Calculated properties

compound, space group, case, theory, remark, result, experiment
zinc-blende MgS, -, -, vdW-DF3-opt2, -, energy relative to the P3m1 phase 1.79 meV atom⁻¹, -
Al4ScY3, Im-3m, -, r2SCAN-L, doubtful: it includes the strain energy of another functional's geometry, E_form -0.43 eV/atom, -
Au4InSn2Sb, Pmm2, -, HSE06, -, calculated band-gap energy 0.00 eV, -
HfLaO6Sb, P312, (11-20) plane strained biaxially by +0.5%, HSE06, -, calculated E_g^dir 5.260 eV; median energy of optical excitations 10.92 eV; elastic strain energy 0.354 meV atom⁻¹; average of the two in-plane principal stresses (tension taken as positive) 1.017 GPa, -
Mg2Pb5Se2Te5, R3m, (0001) plane strained biaxially by +1.5%, HSE06, -, cell parameter a 4.471 Å; c-axis length 75.10 Å; calculated density 7.205 g/cm3; average nearest-neighbour interatomic distance 3.091 Å; shortest center-to-vertex distance in the Se coordination polyhedron 2.908 Å; longest center-to-vertex distance in the Se coordination polyhedron 3.147 Å, -
RbSc2Se4Tl, P-6m2, -, PET-OMAD-S (machine-learned potential), without LO-TO splitting, highest Γ-point phonon frequency 284 cm⁻¹, -
LaAlSe2, Cm, at 6 GPa, evGW0@r2SCAN, -, strong-absorption onset (α = 10 μm⁻¹) 2.299 eV; reflectivity at 589 nm 35.15 %; refractive index at 589 nm 3.892; extinction coefficient κ (λ = 589 nm) 0.270; refractive index at 193 nm 2.821; extinction coefficient κ (λ = 193 nm) 2.127, -
BiPO4, Cmcm, -, r2SCAN, -, E_form -2.07 eV/atom, "BiPO4 (monoclinic, P21/c): formation enthalpy -1173 kJ/mol, or -2.026 eV/atom"
Sn3Ge3Se2Te4, Cm, -, r2SCAN+rVV10, -, calculated band-gap energy 0.39 eV, -
ordered Ge1.5Si1.5N4, R3, (0001) plane strained biaxially by -1.5%, PBEsol, -, strain along the (0001) plane normal 0.769 %, -
C2TaW, Imm2, -, MACE-MPA-0 (machine-learned potential), -, G_H 172.2 GPa; modulus of elasticity (Hill average) 451.6 GPa; isotropic Poisson ratio (VRH) 0.311; polycrystalline longitudinal sound velocity 6.505 km/s; S-wave velocity of the polycrystalline material 3.405 km/s; θ_D from elastic constants 511.9 K, -
O6PbPdPt2, Cmmm, -, r2SCAN, -, cell volume per atom 12.5 A^3/atom, -
Pt4CuAl5, P4/mmm, -, PBEsol, -, E_form -0.79 eV/atom, -
CTe2, P4_2/mnm, 3 GPa, HSE12+SOC, -, calculated E_g^dir 0.963 eV, -
BiNiO3, Imma, -, WC, doubtful: it includes the strain energy of another functional's geometry, energy relative to the R-3c phase -1.34 meV atom⁻¹, -
FeO6RuSr, P-31c, (0001) plane strained biaxially by -4.5%, mBEEF, -, max. atomic spin moment m_s 2.374 Bohr magnetons, -